Crystal  System  Functional  Remark  IP (average of both sides) [eV]  Mean electron affinity of the two faces [eV]  Computed E_gap (counting any surface states) [eV]
substrate-free Hf0.5Zr0.5O2 film 6 cation layers thick, cut parallel to the (110) plane of the tetragonal P42/nmc crystal  indices based on a 3.6 × 3.6 × 5.2 Å unit cell, layered Hf/Zr ordering, 1 adsorbed HF per face, 26 Å² surface cell  r²SCAN+rVV10  not checked against measurements; it may have no barrier to the lower form; sensitive to the arrangement of H; only metastable; the k-mesh can miss a band edge  7.74  3.46  4.3